Simulation summary

According to scalar-relativistic CCSD(T), the sodium–platinum neutral-atom pair in isolation (lowest-energy state found, classical scattering from the repulsive branch, as a function of c.m. collision energy) (remark: not checked against measurements) has a momentum transfer cross-section σmt at a collision energy of 100 eV of 3.66 Å². At the r2SCAN+rVV10//rev-vdW-DF2 level, the ALD surface step NiCl₂* + Si* → NiCl* + SiCl* on the Ni-terminated δ-Ni₂Si(100) slab (b < a < c convention) (remark: the same calculation in rev-vdW-DF2 missed its lab check; the surface itself rearranges; the saddle is only one stage's, and another may be higher; DFT didn't follow the whole path) shows an Ea relative to separately adsorbed reactants of 0.23 eV. At the hybrid DFT (HSE06) level, N on C's site next to a vacancy of Si in 4H-SiC in P63mc (4H polytype, charge 0, spin 3/2, on the hexagonal site of C and the quasi-cubic site of Si, about Cs symmetry, nucleus: Si with 4 C at 1.84 to 1.89 Å, 1.84 Å from the atom with the most spin, mean of 2 alike) (remark: a state with opposed spins is lower; not HSE06's ground state; the isotropic part lacks core polarization) shows an isotropic part of the ²⁹Si hyperfine tensor of 11.6 MHz and a ²⁹Si anisotropic hyperfine parameter b (with A∥ = a + 2b) of 0.11 MHz. According to PBE0-D3(BJ), the gas-phase reaction GeMe3(tBu) → GeHMe3 + Me2C=CH2 (remark: not checked against measurements) has an enthalpy of activation at 298 K (one step) of 385.3 kJ/mol and a ΔS^‡ for one step at 298 K, 1 bar of 14 J/(mol K).